Relaxed structures from a DFT study of the gas-phase protolysis Sc(Me-amd)Cp2 + CH3OH → Sc(Me-amd)(CH3O)Cp + CpH; Me-amd: N,N'-dimethylacetamidinate

They can include metastable forms and fragments. Learned potentials proposed many of the starting structures.

A free molecule (10 C, 17 H, 2 N, 1 O and 1 Sc atoms, singlet), relaxed in ωB97X-D3(BJ):
31
pbc="F F F"
Sc 0.665 0.236 0.376
C -1.187 1.53 -2.233
H -2.027 2.242 -2.129
H -0.308 2.112 -2.549
H -1.437 0.838 -3.059
N -0.882 0.846 -1
C -1.757 0.024 -0.426
C -3.129 -0.202 -1.013
H -3.771 -0.799 -0.356
H -3.035 -0.722 -1.98
H -3.619 0.762 -1.209
N -1.31 -0.588 0.666
C -2.088 -1.573 1.381
H -2.384 -2.432 0.75
H -3.005 -1.148 1.828
H -1.483 -1.971 2.208
C 1.803 2.375 2.499
H 2.872 2.083 2.531
H 1.408 2.307 3.53
H 1.757 3.438 2.194
O 1.078 1.57 1.628
C 2.983 -0.605 0.397
H 3.684 -0.145 1.094
C 2.717 -0.169 -0.924
H 3.193 0.674 -1.428
C 1.725 -1.022 -1.477
H 1.295 -0.941 -2.476
C 1.372 -1.975 -0.495
H 0.621 -2.759 -0.601
C 2.145 -1.714 0.668
H 2.102 -2.27 1.606
